Calculated properties

| crystal | space group | method | E − E(C2221) [meV atom⁻¹] |
|---|---|---|---|
| stishovite (SiO2) | P42/mnm | DFT-PBE | 194.4 |
| anatase-type SnO₂ | I4₁/amd | DFT-r2SCAN | -404.2 |